Simulation summary

crystal  space group  method  result  experimental value
Y₃Pd₄As₄  Immm, #71  r²SCAN  calculated band gap 0.00 eV  -
K₂EuGeSe₅  P2₁/c, #14  r2SCAN+rVV10  calculated least direct gap 0.28 eV  band gap = 1.84 eV (monoclinic)